DFT results

Cu1 Pt1 Y1(130) surface (space group Cmcm, #63) by RPA, on RPBE's structures => adsorption energy of OH in the RPA -1.19 eV, adsorption energy of O in the RPA -1.42 eV, adsorption energy of O less that of OH in the RPA -0.24 eV
Zn2C8O8N12H20ICl3 (space group P1, #1) by HSE06+D3 => formation energy -0.69 eV per atom